DFT results

r2SCAN+rVV10 gives a 3-atom Bi cluster on Al(111) (lowest flat-lying form) a shortest Bi-Bi distance within the cluster of 3.15 Å, a shortest distance to a surface Al atom of 2.78 Å, a net Hirshfeld spin moment on the cluster of 0.0 μB and an adhesion energy against the free cluster frozen in this shape (positive if bound) of 6.16 eV.

r2SCAN+rVV10 predicts that Bi_6 on clean InP(110) (minimum-energy piled-up or vertical arrangement) has a shortest Bi-Bi distance within the cluster of 3.02 Å, a shortest distance to a surface P atom of 2.59 Å, a net Bader charge on the cluster of 0.38 e, a net Hirshfeld spin moment on the cluster of 0.0 μB and an adhesion energy against the free cluster frozen in this shape (positive if bound) of 6.63 eV.